DFT results

With SCAN, we obtain for ZrSnSe2S2 (Cmm2) (2 + 2 superlattice) a calculated band gap of 0.0 eV.
Calculations on Ag₂GaAlSe₄ (#82) with PBE+D3 yield a calculated band gap of 0.7 eV.
Calculations on Ge4SSeTe2 (Pm) with GW (G₀W₀@PBEsol) yield a calculated band gap of 0.5 eV.
With HSE06, we obtain for a free-standing 2D crystal of PbHgTe₂ (bilayer, 0° twist, Te atop Hg) (remark: doubtful: the k-mesh, or the interpolation on it, may be too coarse) a calculated band gap of 0.7 eV.
With HSE06@PBE, we obtain for AlGaAs2 (P3m1) (2 + 2 superlattice) a calculated band gap of 1.7 eV.
Calculations on a free-standing 2D crystal of Zn₂PBr (two monolayers in the same orientation, bromine above bromine) with PBE+D3(BJ) (remark: doubtful: the gap is so narrow that the bands may be crossed or inverted) yield a calculated band gap of 0.1 eV.
Calculations on Cd₂AsH (#123) with LDA (VWN) yield a calculated band gap of 0.0 eV.
Calculations on Mo₄S₄Se₃Te (#6) with LDA yield a calculated band gap of 0.6 eV.
Calculations on ordered TaAs₀.₂₅P₀.₇₅ (#8) with PBE yield a calculated band gap of 0.0 eV.
With HSE06@PBE, we obtain for BaPbHfSnO6 (P4mm) (1 + 1 superlattice) a calculated band gap of 4.2 eV.
With GLLB-SC, we obtain for Zn2PI (R3m) a calculated band gap of 1.8 eV.
Calculations on ordered Sn₀.₅Si₀.₅O₂ (#216) with PBEsol yield a calculated band gap of 2.9 eV.